First-principles data

Calculations on the band of the up-and-down vibration of H bonded to three Ru (mixed with the in-plane vibration of H bonded to three Ru; 3 modes per cell) at the reacting site before the step SiH2* → SiH* + H* (earlier: SiH4 dissociates at its bond to H, then the fragment gives H to the face) on adsorbate-free Ru(0001) (1.0 nm² surface cell) with r2SCAN+rVV10 (remark: not checked against measurements; one H had left the Si atom beforehand, which the equation doesn't show) yield an infrared intensity (per cell, field normal to the surface) of 0.0 km/mol.
Calculations on the band of the S-H stretch of weakly hydrogen-bonded SH bonded to Ge (mixed with the S-H stretch of SH bonded to Ge; one mode per cell) at the reacting site before the step S-H* + Hf(NMe2)4 → S-Hf(NMe2)3* + HNMe2 on SH/H-terminated Ge(100)-(2×1) (one of each per dimer, all SH on the same side of the dimer row) (1.3 nm² surface cell) with r2SCAN+rVV10 (remark: not checked against measurements) yield an infrared intensity (per cell, field normal to the surface) of 0.5 km/mol.
With GGA-PBEsol, we obtain for the band of the O-H stretch of OH bonded to Si (one mode per cell) at the reacting site after the step Hf-O-H* + ZnEt2 → Hf-O-ZnEt* + C2H6 (earlier: HfCl4 binds at O-H and loses Cl as HCl, then H2O replaces the grafted group's Cl with OH, releasing HCl (three times)) on OH-terminated α-cristobalite SiO₂(101) with 4.9 single Si-OH groups per nm² (1.6 nm² surface cell) (remark: not checked against measurements; another conformer than in r2SCAN+rVV10; the product may have lower forms) an infrared intensity (per cell, field normal to the surface) of 1.6 km/mol.
With GGA-PBEsol, we obtain for the band of the Zn-C stretch of CH2 bonded to C and Zn (one mode per cell) at the reacting site after the step ZnEt2 → ZnEt* + Et* on adsorbate-free Rh(111) (1.0 nm² surface cell) (remark: not checked against measurements; the product may have lower forms) an infrared intensity (per cell, field normal to the surface) of 2.6 km/mol.
With GGA-PBEsol, we obtain for the band of the rock of NH2 bonded to Si (2 modes per cell) at the reacting site before the step N-HfCl(NH2)2* + NH3 → N-Hf(NH2)3* + HCl (earlier: HfCl4 binds at N-H and loses Cl as HCl, then NH3 replaces the grafted group's Cl with NH2, releasing HCl (twice)) on β-Si3N4(0001) with 6.0 NH2 and 6.0 NH per nm² (1.5 nm² cell) (remark: not checked against measurements; rough, from few k-points) an infrared intensity (per cell, summed over both in-plane directions) of 120 km/mol.
With GGA-PBEsol, we obtain for the band of the twist of SiH2 bonded to two O (mixed with the torsion of OH bonded to Si; one mode per cell) at the reacting site after the step O-SiH2(NEt2)* + H2O → O-SiH2(OH)* + HNEt2 (earlier: SiH2(NEt2)2 binds at O-H and loses NEt2 as HNEt2) on amorphous InGaZnO4 with 6.9 OH per nm² (1.2 nm² cell) (remark: not checked against measurements; one small patch, and a learned potential made the glass; the product may have lower forms) an infrared intensity (per cell, field normal to the surface) of 11 km/mol.
Calculations on the band of the O-H stretch of OH bonded to Al and Hf (the lower in wavenumber of 2 such; one mode per cell) at the reacting site after the step O-H* + HfCl4 → O-HfCl3* + HCl on hydroxylated α-Al₂O₃(1-102) surface with 4.1 terminal and 4.1 bridging OH groups per nm² (1.2 nm² surface cell) with GGA-PBEsol (remark: not checked against measurements; the product may have lower forms; rough, from few k-points) yield an infrared intensity (per cell, summed over both in-plane directions) of 120 km/mol.
With GGA-PBEsol, we obtain for the band of the Ta-Cl stretch of Cl bonded to Ta (one mode per cell) at the reacting site after the step O-H* + TaCl5 → O-TaCl4* + HCl on hydroxylated monoclinic HfO₂(-111) with terminal and bridging OH densities of 2.3 and 2.3 nm⁻² respectively (1.3 nm² surface cell) (remark: not checked against measurements; the product may have lower forms; rough, from few k-points) an infrared intensity (per cell, summed over both in-plane directions) of 76 km/mol.
With rev-vdW-DF2, we obtain for the band of the antisymmetric C-H stretch of CH3 bonded to O (2 modes per cell) at the reacting site before the step OMe* + H* → MeOH (earlier: MeOH dissociates at a bond to H) on adsorbate-free Mo(110) (1.1 nm² surface cell) (remark: not checked against measurements) an infrared intensity (per cell, field normal to the surface) of 0.1 km/mol.
Calculations on the band of the symmetric C-H stretch of CH3 bonded to Si (the lower in wavenumber of 2 such; one mode per cell) at the reacting site after the step SiMe3(NMe2) → SiMe3* + NMe2* on clean GaN(10-10) slab (1.0 nm² surface cell) with GGA-PBEsol (remark: not checked against measurements; the product may have lower forms) yield an infrared intensity (per cell, field normal to the surface) of 12 km/mol.
With rev-vdW-DF2, we obtain for the band of the rock of CH3 bonded to Al and Ir (the lower in wavenumber of 2 such; one mode per cell) at the reacting site before the step Cl* + AlMe2* → AlMe2Cl (earlier: AlMe2Cl monomer dissociates at its bond to Cl) on adsorbate-free Ir(111) (1.0 nm² surface cell) (remark: not checked against measurements) an infrared intensity (per cell, field normal to the surface) of 8.8 km/mol.
With GGA-PBEsol, we obtain for the band of the bend of GeH bonded to three Ge (2 modes per cell) at the reacting site after the step AsH3(g) → AsH2* + H* (at the two atoms of one dimer (bare Ge and bare Ge)) on clean Si(001)-2×1, with its top two layers of Ge (2.4 nm² surface cell) (remark: not checked against measurements; the product may have lower forms; rough, from few k-points) an infrared intensity (per cell, summed over both in-plane directions) of 920 km/mol.